- Cs3Li2Mn2O8 [Cm]: r2SCAN+U enthalpy of formation -1.77 eV atom⁻¹
- TlScS2 [R3m]: HSE06 hybrid DFT enthalpy of formation -1.52 eV atom⁻¹
- Mg4Pd [P4/nbm]: DFT (PBE) bulk modulus B 41 GPa
- cadmium disulfate (CdS2O7) [P-1]: r2SCAN meta-GGA magnetization M 0.00 Bohr magnetons per atom